Computed values

formula  space group  theory  remark  energy of formation [eV/atom]
tetragonal YBiO2I2  P4mm  rVV10  -  -2.13
cubic Zr3FeO  Pm-3m  rSCAN  not the ground state; doubtful: it includes the strain energy of another functional's geometry  -1.06